DFT results

Crystal; Symmetry; Case; Functional; Result
Cs2AuScH6; Cm; -; DFT-r2SCAN; "wavenumber of the lowest-lying optical phonon at the Brillouin zone centre (negative if imaginary) 36.26 1/cm; average electronic part of the relative permittivity 3.193; direction-averaged n(0) 1.787"
Al4N3P; P3m1; lattice fixed to that of Ga4N3P; DFT-PBEsol; wavenumber of the lowest-lying optical phonon at the Brillouin zone centre (negative if imaginary) 105.6 1/cm
MoVB4; P6/mmm; -; PET-MAD-S 1.6 (machine-learned potential); wavenumber of the lowest-lying optical phonon at the Brillouin zone centre (negative if imaginary) 75.22 1/cm
RbKAgTiOF5; Imm2; -; DFT-r2SCAN; wavenumber of the lowest-lying optical phonon at the Brillouin zone centre (negative if imaginary) -57.62 1/cm